Computed values

r²SCAN predicts that the recoil ejection of SiF2 from the surface of H-passivated Si(100)-2×1 (one H on every dimer atom) after an uptake of 1.7 HF/nm² (COM kick to SiF$_2$ along the outward normal, 2 Si-Si bonds to slab, group's Si at depth 1.38 Å from topmost atom, A$_{cell}$ = 1.18 nm², T = 0 K) (remark: Bader's method divides the host's own bonds unreliably) has a pre-kick Bader charge of the kicked Si of 1.41 e and a mean partial charge from Bader analysis on the silicon attached to it before momentum transfer of 0.02 e.
B2GP-PLYP-D3(BJ)//ωB97X-D3(BJ) predicts that the gas-phase dissociative ionization e⁻ + LaCl2(SMe) → LaCl(SMe) + Cl⁺ + 2 e⁻ (remark: not checked against measurements) has a thermochemical threshold at 0 K of 18.16 eV.
r²SCAN gives an O vacancy with added 2 H near the interface of amorphous Al2O3 on amorphous InGaZnO4 (1.6 Å into the amorphous InGaZnO4 from interface 2) (remark: one site in one model; one charge is only metastable; the passivant doesn't stay bonded at the defect; the same calculation in HSE06 missed its lab check) a defect level (+2/+1) above E$_V$ of a-InGaZnO$_4$ of 3.57 eV.
RPBE//rev-vdW-DF2 predicts that the reaction of adsorbed cyclo[C(CH$_2$CH$_3$)(O)CHCHCHCH] with adsorbed O to adsorbed cyclo[C(CH$_2$CH$_3$)(O)CHCCHCH] and OH on Rh(211) (remark: not checked against measurements) has a Δ$_r$E for separately adsorbed species of 0.52 eV.
r²SCAN predicts that vacancy-mediated Si diffusion in titanium nitride [Fm-3m] (on the Ti sublattice, in a pair with one Ti vacancy) (remark: not checked against measurements; activation energies built on it missed their lab check) has an E$_m$ (3D) of 3.69 eV and a maximum saddle-point energy of the dopant-moving jumps, with the lowest dopant–vacancy pair as zero of 1.51 eV.
r²SCAN gives a Zn atom (neighbours O at 1.92, 1.93 and 1.93 Å; nearest metal Zn at 2.91 Å; 2.05 Å from the defect) at an O vacancy (charge +1; the missing O was bonded to 4 Zn; nearest metals Zn at 1.8 Å, Zn at 2.0 Å, Zn at 2.1 Å, Ga at 2.9 Å and Zn at 3.0 Å) in gallium zinc oxide (amorphous, 1 Ga per 2 Zn) (remark: not checked against measurements; a learned potential made the glass; the isotropic part lacks core polarization; this form is never the stable one in HSE06) a zinc-67 isotropic hyperfine constant of 59.5 MHz, a principal value of A(⁶⁷Zn) with the smallest magnitude of 55.6 MHz, an intermediate-magnitude principal value of the ⁶⁷Zn hyperfine tensor of 56.3 MHz and a ⁶⁷Zn HFC tensor principal value of greatest magnitude of 66.4 MHz.
r2SCAN + defect scattering theory predicts that Rh$_2$Si [Pnma] (remark: not checked against measurements; this defect holds the excess only below a site fraction of about 3e-06 at 400 °C) has a residual resistivity per at.% excess Si in the dilute limit, with Rh vacancies at the 4c Rh site having Si as nearest neighbor at 2.47 Å of 104 micro-ohm cm.
B3LYP-D4/C-PCM predicts that the first transition state in the aqueous cleavage of the Si-O bond of Si(OSiH3)F2-OSiH3 (a cluster model of SiO2) by H2O2 (keeping its O-O bond) (3 further explicit waters, etchant at 1 mol/L, associative path; at this point: Si-O forms and H transfer) has an internuclear distance of the scissile Si–O bond to the leaving group of 1.625 Å, an absolute value of the imaginary frequency of 418 cm-1, a length of the forming Si–O bond of 1.945 Å and a ∠(forming bond, bond to LG) of 90 degrees.
HSE06 on r2SCAN geometries predicts that an H atom (of a hydroxyl; nearest O at 0.967 and 2.45 Å; its O has Ga at 2.15 Å (which has 5 O), In at 2.16 Å (5 O)) at interstitial H (charge +1; as a hydroxyl; nearest metals Ga at 2.6 Å, In at 2.6 Å, In at 2.6 Å, In at 3.0 Å and Zn at 3.2 Å) in amorphous 3:1:1 indium-gallium-zinc oxide (remark: such values missed their lab check, which had only other elements; a learned potential made the glass) has a quadrupolar coupling C_Q(²H) of 0.302 MHz and an electric field gradient asymmetry parameter of 0.03.
PBEsol ΔSCF on r2SCAN+rVV10 geometries predicts that an S atom (bonded to H and C, and to In of the surface) of intact adsorbed EtSH on bare InP(110) (coverage 0.68 per nm²) (remark: not checked against measurements) has a S 2p3/2 XPS chemical shift with respect to gaseous ethanethiol (S bonded to H and C) of -0.62 eV.
B2GP-PLYP-D3(BJ)//ωB97X-D3(BJ) gives gaseous CFI (name: fluoroiodomethylene) (remark: not checked against measurements) a VEA of 1.15 eV, an adiabatic electron affinity (AEA) of 1.63 eV and a VDE of the anion of 2.10 eV.
r2SCAN+rVV10 gives the reaction O-H* + RuO4 → O-RuO3(OH)* on native oxide of molybdenum, modeled as amorphous MoO$_3$ with 4.1 OH per nm² (lateral cell area: 1.46 nm²) (remark: not checked against measurements; one patch of a glass that a learned potential made) a reaction energy before product desorption, relative to the separated reactants of 0.32 eV.
ωB97X-D3(BJ) predicts that the gas-phase ligand exchange Ni(tmeda)Cl2 + Si2H6 → NiH(tmeda)Cl + SiH3SiH2Cl (tmeda: tetramethylethylenediamine) (remark: a ground state's spin is unsure) has an entropy of reaction at 298 K and 1 bar of 24.8 J/(mol K) and a ΔZPVE from reactants to products of -2.1 kJ/mol.
rev-vdW-DF2 predicts that C2H4 adsorbed on Si/Ti-terminated C54-TiSi2(131) (axes a < b < c) (remark: this method missed its lab check) has a surface binding energy of the adsorbate, E$_b$ (negative if bound) of -1.35 eV and a ΔE$_f$ [CH$_4$(g)/H$_2$(g) reference] of 1.00 eV.
rev-vdW-DF2 on r2SCAN+rVV10 geometries gives one triplet O2 molecule in SiO$_2$ (amorphous, ordinary density, from bond switching) (one supercell's bottleneck, ring window of 7 Si + 7 O atoms, centered 2.36 Å from the nearest atom of the guest-free host, minimum contact distance d(O–O) = 2.48 Å) (remark: the same calculation in r2SCAN+rVV10 missed its lab check on average over such films; the glass is a bond-switching model; the search can miss sites where the gas takes an electron or reacts) a percolation barrier for permeation through the glass, measured from the free gas of 0.81 eV and a diffusion barrier (highest point on the lowest-barrier path through the glass, relative to the lowest-energy site) of 1.07 eV.
r2SCAN ΔSCF gives a Zn atom (with a share of the trapped electrons; neighbours O at 2.04, 2.07 and 2.11 Å; nearest metal Zn at 2.67 Å; 1.57 Å from the defect) at an O vacancy holding one H (charge -1; as H on metal; the missing O was bonded to 1 Ga and 2 Zn; nearest metals Zn at 1.6 Å, Zn at 1.7 Å, Zn at 2.1 Å, Zn at 2.2 Å and Zn at 3.3 Å) in amorphous 1:1:4 indium-gallium-zinc oxide (remark: not checked against measurements; a learned potential made the glass; it may ionize in a larger cell; metals trap two of the electrons, and in HSE06 such forms are almost never as stable as charge +1; includes a lasting rearrangement of the glass; without the cell's charged background, about 0.2 eV higher per unit of positive charge) a Zn 2p binding energy relative to the average for zinc in the defect-free film of -0.01 eV.
rev-vdW-DF2 on r2SCAN+rVV10 geometries predicts that one HF molecule in hydrogenated a-C containing 36 atom % H (C$_{96}$H$_{54}$ supercell) (bottleneck site of one cell, centred 1.53 Å from the nearest atom of the original gas-free glass, encircled by 27 C ring atoms, nearest contact hydrogen to hydrogen at 1.69 Å) (remark: not checked against measurements; the glass is a bond-switching model) has a percolation barrier for permeation through the glass, measured from the free gas of 0.77 eV and a diffusion barrier (highest point on the lowest-barrier path through the glass, relative to the lowest-energy site) of 1.16 eV.
ωB97M-V/SMD//B3LYP-D4 predicts that the first transition state in the aqueous cleavage of the Si-B bond of SiH2(OH)-BH3⁻ (a cluster model of boron-doped silicon) by water (3 further explicit waters, in pure water, direct path with no adduct; at this point: H transfer) has a WBI(Si–B_leaving) of 0.97, an IAO charge on the central Si atom of 0.95 e and a leaving-boron IAO charge of -0.60 e.
ωB97M-V//r2SCAN+rVV10 gives the reaction H2O(g) + H* → OH* + H2(g) (exchange with a surface group; the molecule's H atom bonds to the surface group's H atom, and the rest of the molecule stays on the surface) at a surface Ga atom on H-covered GaN(0001) (H on three top atoms in four, 1.05 nm² cell) (remark: not checked against measurements; a higher saddle may lie on the way; the saddle covers only part of the step) an E$_a$ from the adsorbed state of 1.00 eV, a ΔE‡ measured from the infinitely separated reactants of -0.40 eV and a backward barrier from the adsorbed products of 0.22 eV.
HSE06 band edges on the r2SCAN+rVV10 line-up gives a short-circuited Pt(001)/PbTiO$_3$(001)/Pt(001) capacitor with a tetragonal P4mm film (17 cation planes thick, ending in PbO, fcc Pt strained to fit the film, abrupt single-domain model, with Ca in place of all the outermost cations at its top interface, polarized toward the top interface) (remark: this method missed its lab check; carriers spilled into the film in r2SCAN+rVV10, so barriers and fields reflect a pinned band edge, not the interface) an E$_C$ − E$_F$ at the interface that the polarisation points away from of 1.52 eV, a conduction-band offset from the electrode Fermi level (P toward the interface) of 0.10 eV, a Schottky barrier for holes Φ$_{Bp}$ (P away from the contact) of 1.33 eV and a p-type Schottky barrier with polarisation pointing towards the interface of 2.75 eV.
B2GP-PLYP-D3(BJ)//ωB97X-D3(BJ) predicts that the gas-phase dissociative ionization e⁻ + Mo(O)Et → MoO⁺ + C2H5 + 2 e⁻ (remark: not checked against measurements; a ground state's spin is unsure) has a thermochemical threshold at 0 K of 10.13 eV.
harmonic transition-state theory on optB88-vdW//rev-vdW-DF2 gives the reaction CH3CH2CH2C* → CH2CH2CH2C* + H* on Ru(0001) (remark: the same calculation in rev-vdW-DF2 missed its lab check on barriers) a log₁₀ of the forward rate constant k$_f$ (s⁻¹) at 200 °C of 5.0, a log₁₀ of the forward rate constant k$_f$ (s⁻¹) at 300 °C of 6.2, a log₁₀ of the forward rate constant k$_f$ (s⁻¹) at 400 °C of 7.0 and a log10 k$_b$ (s⁻¹ per site, unit coverages) at 300 °C of 5.1.
PW6B95-D3(BJ)//ωB97X-D3(BJ) predicts that the reactant complex of the gas-phase protolysis CuCl + N2H4 → Cu(NH2NH) + HCl (singlet) (remark: not checked against measurements) has a H$_{rel}$ (298 K, separated reactants as zero) of -153.3 kJ/mol.
rev-vdW-DF2//r2SCAN+rVV10 gives the reaction CoCp2 → Co(C5H5)* + C5H5* (CoCp2 = bis(cyclopentadienyl)cobalt) at a full inhibitor layer of acetylacetone (enol) (bound by Hacac → C5H7O2* + ½ H2; 2.7 per nm²) on bare Cu(111) (1.48 nm² cell) (remark: not checked against measurements; a spectator ligand has slipped on or left its metal; from a constrained structure, not a true saddle; the inhibitors move aside, over an unknown barrier) a transition-state level, with the zero of energy at the separated reactants of 1.33 eV, an activation barrier relative to the adsorbed state of 1.99 eV and a ΔE$_{TS}$, inhibited minus uninhibited surface, each at its best site of 0.58 eV.
TASK on r2SCAN+rVV10 geometries gives a shorted capacitor of wurtzite Al0.75Sc0.25N (0001) between Zr-ended ZrN(111) electrodes (8 cation planes thick, ordered alloy with zigzag chains of the rarer cation, rock-salt ZrN strained to fit the film, abrupt single-domain model) (remark: the same calculation in HSE06 missed its lab check; a band edge is near the Fermi level in r2SCAN+rVV10, so carriers may spill into the film) an E$_C$ − E$_F$ at the interface that the polarisation points away from of 0.38 eV, a conduction-band offset from the electrode Fermi level (P toward the interface) of 1.77 eV, a Schottky barrier for holes Φ$_{Bp}$ (P away from the contact) of 4.51 eV and a p-type Schottky barrier with polarisation pointing towards the interface of 3.13 eV.
CCSD(T)//PBE0-D3(BJ) predicts that the gas-phase reaction NbHCl4 → NbCl4 + H (remark: not checked against measurements) has a bond dissociation energy at 298 K (as an enthalpy) of 194.6 kJ/mol.
r²SCAN predicts that a Co atom occupying a Si lattice site in β-silicon carbide (lowest formation energy configuration for each q) (remark: the spin is unsure; not checked against measurements) has a relaxation volume of the defect with charge -1, electron chemical potential at the VBM of 3.4 Å³, a defect relaxation volume in charge state -1 at E$_F$ = E$_{CBM}$ of 3.8 Å³, a lower bound over defect orientations of the formation energy change per unit tensile biaxial strain in the (001) plane, charge -1, Fermi level at VBM of -77 meV/%, a biaxial strain coefficient of the defect formation energy ((001) plane, tensile positive), highest value over all orientations, charge state -1, Fermi energy at the valence-band edge of -40 meV/%, a strain sensitivity of the defect formation energy under [110] uniaxial tensile stress, signed minimum over orientations (q = -1, Fermi level at VBM) of -41 meV/% and a strain coefficient of the formation energy (tension positive) for uniaxial loading along [110] with free lateral relaxation, most positive over orientations, charge -1, Fermi level at E$_V$ of -21 meV/%.
RPBE + Boltzmann transport predicts that NaTl-type ZnLi (remark: the same calculation in r2SCAN missed its lab check) has an electron mean free path at 295 K, ρλ/ρ$_{ph}$ of 10.2 nm and a current-weighted electron mean free path at 295 K of 10.6 nm.
HSE06 ΔSCF on r2SCAN geometries predicts that a Mg atom occupying a Ti lattice site in rutile titanium dioxide [P4$_2$/mnm] (charge -2, atom: Ti with 6 O at 1.88 to 2.00 Å, 2.9 Å from the defect) (remark: such values missed their lab check, which had only other elements) has an E$_B$(Ti 2p) − E$_B$(Ti 2p, perfect crystal) of -0.20 eV.
r²SCAN gives an O atom (bonded to 3 Ga; 2.86 Å from the defect) at an O vacancy holding two H (charge +2; as one H on metal and a hydroxyl; the missing O was bonded to 3 Ga; nearest metals Ga at 2.0 Å, Ga at 2.2 Å, Ga at 2.6 Å, Ga at 3.2 Å and Ga at 3.4 Å) in indium gallium oxide (amorphous, 1 In per 5 Ga) (remark: not checked against measurements; a learned potential made the glass; without the cell's charged background, about 0.2 eV higher per unit of positive charge; with the core hole its sign may differ) an initial-state contribution to the O 1s binding energy shift from the average over O atoms in the defect-free film of 0.03 eV and an O 1s BE shift (initial state only, same atom, defective minus pristine) of 0.04 eV.
r²SCAN gives an O atom (bonded to 2 Ga and 1 Zn; 3.83 Å from the defect) at an O vacancy holding one H (charge -1; as H on metal; the missing O was bonded to 1 In, 1 Ga and 1 Zn; nearest metals In at 2.0 Å, Zn at 2.1 Å, Ga at 2.6 Å, Ga at 3.2 Å and Zn at 3.5 Å) in amorphous 1:2:1 indium-gallium-zinc oxide (remark: such values missed their lab check; a learned potential made the glass; metals trap two of the electrons, and in HSE06 such forms are almost never as stable as charge +1; includes a lasting rearrangement of the glass) a ¹⁷O QCC (C_Q) of 5.52 MHz and an electric field gradient asymmetry parameter of 0.75.
LAK ΔSCF on r2SCAN geometries gives a Zn atom (neighbours O at 1.95, 1.99, 2.01 and 2.03 Å; nearest metal In at 3.09 Å) in amorphous In-Ga-Zn oxide (In:Ga:Zn = 4:1:1) (defect-free, quenched sample 2) (remark: not checked against measurements; a learned potential made the glass) a Zn 2p binding energy relative to the average for zinc in the defect-free film of 0.23 eV.